Calculated properties

Task: estimate the LAK on r²SCAN geometries result for an In atom (neighbours O at 2.08, 2.12, 2.13, 2.15, 2.22 and 2.25 Å; nearest metal Ga at 2.93 Å; 6.33 Å from the defect) at an O vacancy holding one H (charge 0; as H on metal; the missing O was bonded to 1 In and 2 Ga; nearest metals Ga at 1.8 Å, Ga at 2.2 Å, In at 2.4 Å, In at 3.2 Å and In at 3.7 Å) in amorphous InGaZnO4 quenched at 3 K/ps (remark: not checked against measurements; a learned potential made the glass; it may ionize in a larger cell; the isotropic part lacks core polarization; this form is never the stable one in HSE06).
Answer: isotropic ¹¹⁵In hyperfine coupling 119 MHz, principal ¹¹⁵In hyperfine value (smallest in size) 117 MHz, principal ¹¹⁵In hyperfine value (middle in size) 118 MHz and principal ¹¹⁵In hyperfine value (largest in size) 122 MHz

Task: estimate the HSE06 on r²SCAN geometries result for an In atom (neighbours O at 2.05, 2.22, 2.29, 2.36, 2.42 and 2.51 Å; nearest metal Zn at 3.04 Å; 2.57 Å from the defect) with the most spin in its sphere at an O vacancy holding one H (charge 0; as H on metal; the missing O was bonded to 4 In; nearest metals In at 2.1 Å, In at 2.1 Å, In at 2.1 Å, In at 2.6 Å and In at 2.9 Å) in In-Ga-Zn oxide (amorphous, 3:2:1 metal atomic ratio) (remark: not checked against measurements; a learned potential made the glass; it may ionize in a larger cell; this method's Ga and In couplings were 30 to 70% too small in two measured radicals; the isotropic part lacks core polarization; this form is never the stable one in HSE06).
Answer: isotropic ¹¹⁵In hyperfine coupling 2897 MHz, principal ¹¹⁵In hyperfine value (smallest in size) 2833 MHz, principal ¹¹⁵In hyperfine value (middle in size) 2834 MHz and principal ¹¹⁵In hyperfine value (largest in size) 3023 MHz

Q: What does LAK on r²SCAN geometries give for an In atom (neighbours O at 2.10, 2.17, 2.24 and 2.35 Å; nearest metal In at 3.16 Å; 2.08 Å from the defect) with the most spin in its sphere at an O vacancy holding one H (charge 0; as H on metal; the missing O was bonded to 2 In and 1 Ga; nearest metals In at 2.1 Å, Ga at 2.2 Å, In at 2.4 Å, Zn at 3.8 Å and In at 3.9 Å) in In-Ga-Zn oxide (amorphous, 10:1:1 metal atomic ratio) (remark: not checked against measurements; a learned potential made the glass; it may ionize in a larger cell; the isotropic part lacks core polarization; this form is never the stable one in HSE06)?
A: The isotropic ¹¹⁵In hyperfine coupling is 5300 MHz, the principal ¹¹⁵In hyperfine value (smallest in size) is 5208 MHz, the principal ¹¹⁵In hyperfine value (middle in size) is 5211 MHz and the principal ¹¹⁵In hyperfine value (largest in size) is 5480 MHz.

Q: What does r2SCAN meta-GGA give for an In atom (neighbours O at 2.04, 2.06, 2.11, 2.22 and 2.23 Å; nearest metal Ga at 3.09 Å; 3.73 Å from the defect) at an O vacancy with one H 2.9 Å away (charge 0; as H on metal; the missing O was bonded to 3 In and 1 Zn; the metals nearest to the vacant site are In at 2.1 Å, In at 2.2 Å, Zn at 2.3 Å, In at 2.3 Å and In at 3.6 Å) in In-Ga-Zn oxide (amorphous, 4:1:1 metal atomic ratio) (remark: not checked against measurements; a learned potential made the glass; it may ionize in a larger cell; this method's Ga and In couplings were 30 to 70% too small in two measured radicals; the isotropic part lacks core polarization; this form is never the stable one in HSE06)?
A: The isotropic ¹¹⁵In hyperfine coupling is 248 MHz, the principal ¹¹⁵In hyperfine value (smallest in size) is 242 MHz, the principal ¹¹⁵In hyperfine value (middle in size) is 243 MHz and the principal ¹¹⁵In hyperfine value (largest in size) is 258 MHz.

Task: estimate the HSE06 on r²SCAN geometries result for an In atom (neighbours O at 2.12, 2.13, 2.15, 2.15, 2.31 and 2.33 Å; nearest metal Ga at 3.11 Å; 4.89 Å from the defect) at an O vacancy (charge +1; the missing O was bonded to 1 In and 2 Ga; nearest metals Ga at 1.6 Å, In at 1.8 Å, Ga at 2.6 Å, Ga at 3.3 Å and In at 3.4 Å) in amorphous In-Ga-O with In:Ga = 1:2 (remark: not checked against measurements; a learned potential made the glass; this method's Ga and In couplings were 30 to 70% too small in two measured radicals; the isotropic part lacks core polarization; this form is never the stable one in HSE06).
Answer: isotropic ¹¹⁵In hyperfine coupling 36.2 MHz, principal ¹¹⁵In hyperfine value (smallest in size) 34.4 MHz, principal ¹¹⁵In hyperfine value (middle in size) 34.6 MHz and principal ¹¹⁵In hyperfine value (largest in size) 39.5 MHz

Q: What does LAK on r²SCAN geometries give for an In atom (neighbours O at 2.07, 2.12, 2.15 and 2.23 Å; nearest metal Ga at 2.98 Å; 2.04 Å from the defect) with the most spin in its sphere at an O vacancy with one H 2.3 Å away (charge 0; as H on metal; the missing O was bonded to 3 In and 1 Zn; the metals nearest to the vacant site are In at 1.9 Å, In at 2.0 Å, In at 2.7 Å, Zn at 2.7 Å and In at 3.4 Å) in In-Ga-Zn oxide (amorphous, 5:1:3 metal atomic ratio) (remark: not checked against measurements; a learned potential made the glass; the structure isn't a minimum in HSE06; the isotropic part lacks core polarization; this form is never the stable one in HSE06)?
A: The isotropic ¹¹⁵In hyperfine coupling is 1508 MHz, the principal ¹¹⁵In hyperfine value (smallest in size) is 1437 MHz, the principal ¹¹⁵In hyperfine value (middle in size) is 1439 MHz and the principal ¹¹⁵In hyperfine value (largest in size) is 1647 MHz.

Q: What does LAK on r²SCAN geometries give for an In atom (neighbours O at 2.10, 2.10, 2.11, 2.28 and 2.32 Å; nearest metal Zn at 3.11 Å; 4.26 Å from the defect) at an O vacancy holding one H (charge 0; as H on metal; the missing O was bonded to 1 In, 2 Ga and 1 Zn; nearest metals Zn at 1.7 Å, Ga at 1.9 Å, Ga at 2.3 Å, In at 2.7 Å and Ga at 3.2 Å) in In-Ga-Zn oxide (amorphous, 1:3:6 metal atomic ratio) (remark: not checked against measurements; a learned potential made the glass; it may ionize in a larger cell; the isotropic part lacks core polarization; this form is never the stable one in HSE06)?
A: The isotropic ¹¹⁵In hyperfine coupling is 273 MHz, the principal ¹¹⁵In hyperfine value (smallest in size) is 270 MHz, the principal ¹¹⁵In hyperfine value (middle in size) is 270 MHz and the principal ¹¹⁵In hyperfine value (largest in size) is 281 MHz.

Task: estimate the HSE06 on r²SCAN geometries result for an In atom (neighbours O at 2.11, 2.13, 2.18, 2.22, 2.27 and 2.36 Å; nearest metal In at 3.07 Å; 4.39 Å from the defect) at an O vacancy with one H 2.1 Å away (charge 0; as H on metal; the missing O was bonded to 2 In, 1 Ga and 1 Zn; the metals nearest to the vacant site are In at 1.7 Å, In at 1.8 Å, Ga at 2.5 Å, Zn at 2.6 Å and Zn at 3.2 Å) in In-Ga-Zn oxide (amorphous, 2:1:3 metal atomic ratio) (remark: not checked against measurements; a learned potential made the glass; this method's Ga and In couplings were 30 to 70% too small in two measured radicals; the isotropic part lacks core polarization; this form is never the stable one in HSE06).
Answer: isotropic ¹¹⁵In hyperfine coupling -24.0 MHz, principal ¹¹⁵In hyperfine value (smallest in size) -23.4 MHz, principal ¹¹⁵In hyperfine value (middle in size) -24.0 MHz and principal ¹¹⁵In hyperfine value (largest in size) -24.5 MHz

Task: estimate the HSE06 on r²SCAN geometries result for an In atom (neighbours O at 2.03, 2.05, 2.15 and 2.21 Å; nearest metal Ga at 3.12 Å; 2.26 Å from the defect) at an O vacancy (charge +1; the missing O was bonded to 2 In and 1 Ga; nearest metals Ga at 1.7 Å, In at 2.3 Å, In at 2.4 Å, In at 3.1 Å and Ga at 3.5 Å) in amorphous In-Ga oxide (In:Ga = 3:1) (remark: not checked against measurements; a learned potential made the glass; this method's Ga and In couplings were 30 to 70% too small in two measured radicals; the isotropic part lacks core polarization; this form is never the stable one in HSE06).
Answer: isotropic ¹¹⁵In hyperfine coupling 63.3 MHz, principal ¹¹⁵In hyperfine value (smallest in size) 50.9 MHz, principal ¹¹⁵In hyperfine value (middle in size) 54.7 MHz and principal ¹¹⁵In hyperfine value (largest in size) 84.4 MHz

Task: estimate the LAK on r²SCAN geometries result for an In atom (neighbours O at 2.07, 2.09, 2.12, 2.13 and 2.16 Å; nearest metal In at 3.16 Å; 5.01 Å from the defect) at an O vacancy holding one H (charge 0; as H on metal; the missing O was bonded to 2 Ga and 1 Zn; nearest metals Ga at 2.0 Å, Zn at 2.0 Å, Ga at 2.1 Å, Ga at 3.4 Å and Zn at 3.9 Å) in In-Ga-Zn oxide (amorphous, 1:3:2 metal atomic ratio) (remark: not checked against measurements; a learned potential made the glass; the isotropic part lacks core polarization; this form is never the stable one in HSE06).
Answer: isotropic ¹¹⁵In hyperfine coupling 157 MHz, principal ¹¹⁵In hyperfine value (smallest in size) 153 MHz, principal ¹¹⁵In hyperfine value (middle in size) 153 MHz and principal ¹¹⁵In hyperfine value (largest in size) 166 MHz

Task: estimate the HSE06 on r²SCAN geometries result for an In atom (neighbours O at 2.03, 2.06, 2.18, 2.19 and 2.58 Å; nearest metal In at 3.18 Å; 2.13 Å from the defect) at an O vacancy with one H 3.6 Å away (charge 0; as H on metal; the missing O was bonded to 1 In, 1 Ga and 1 Zn; the metals nearest to the vacant site are In at 1.9 Å, In at 2.0 Å, In at 2.1 Å, In at 3.3 Å and In at 3.8 Å) in In-Ga-Zn oxide (amorphous, 2:1:2 metal atomic ratio) (remark: not checked against measurements; a learned potential made the glass; this method's Ga and In couplings were 30 to 70% too small in two measured radicals; the isotropic part lacks core polarization; this form is never the stable one in HSE06).
Answer: isotropic ¹¹⁵In hyperfine coupling 187 MHz, principal ¹¹⁵In hyperfine value (smallest in size) 175 MHz, principal ¹¹⁵In hyperfine value (middle in size) 178 MHz and principal ¹¹⁵In hyperfine value (largest in size) 208 MHz

Task: estimate the LAK on r²SCAN geometries result for an In atom (neighbours O at 2.11, 2.11, 2.13, 2.17, 2.27 and 2.37 Å; nearest metal In at 3.16 Å; 4.71 Å from the defect) at an O vacancy holding one H (charge 0; as H on metal; the missing O was bonded to 2 In and 1 Ga; nearest metals Ga at 2.0 Å, In at 2.0 Å, In at 2.1 Å, In at 3.7 Å and Ga at 3.7 Å) in amorphous In-Ga oxide (In:Ga = 1:1) (remark: not checked against measurements; a learned potential made the glass; it may ionize in a larger cell; the isotropic part lacks core polarization; this form is never the stable one in HSE06).
Answer: isotropic ¹¹⁵In hyperfine coupling 136 MHz, principal ¹¹⁵In hyperfine value (smallest in size) 134 MHz, principal ¹¹⁵In hyperfine value (middle in size) 134 MHz and principal ¹¹⁵In hyperfine value (largest in size) 141 MHz